Calculated properties

Al<sub>4</sub>Cu<sub>3</sub>Ni (P4/mmm) / DFT-HSE06 / energy of formation -0.33 eV/atom
MgCaC<sub>3</sub> (Pmn2<sub>1</sub>) / PET-OMat-S (machine-learned potential) / energy of formation -0.03 eV/atom
ordered La<sub>2</sub>S<sub>2</sub>Te<sub>0.5</sub>Se<sub>0.5</sub> (C2/m) / DFT-HSE06 / energy of formation -2.28 eV/atom
Cd<sub>6</sub>MgSeTe<sub>6</sub> (R3m) / TM (remark: doubtful: it includes the strain energy of another functional's geometry) / energy of formation -0.44 eV/atom
ordered Mg<sub>1.5</sub>Zn<sub>0.5</sub>PtSi (P3m1) / DFT-HSE06 / energy of formation -0.66 eV/atom
Cd<sub>6</sub>BeSeTe<sub>6</sub> (R3m) / DFT-PBEsol / energy of formation -0.33 eV/atom
Ti3Zn2Al (P4/mmm) / DFT-HSE06 / energy of formation -0.25 eV/atom
ordered Cd<sub>0.2</sub>Zn<sub>0.8</sub>Te (R3m) / r2SCAN+SOC / energy of formation -0.54 eV/atom
Zr<sub>2</sub>HfY<sub>3</sub>P<sub>6</sub> (C2/m) / BEEF-vdW / energy of formation -1.49 eV/atom
Sr3As2O8 (R-3m) / rev-vdW-DF2 / energy of formation -2.46 eV/atom; vs observed: formation enthalpy -800.7 kcal/mol (single crystal, 298 K)
Fe6ZnSi (P4/mmm) / DFT-r2SCAN / energy of formation -0.07 eV/atom
Al<sub>3</sub>P<sub>2</sub>Sb (I-4m2) / DFT-PBEsol / energy of formation -0.36 eV/atom